Calculated properties

Crystal	Symmetry	Method	Nearest-neighbour Fe–O distance [Å]	Nearest-neighbour Li–O distance [Å]	Nearest-neighbour In–O distance [Å]
Li3FeIn2O6	C2/m	r2SCAN+U	2.06	2.09	2.17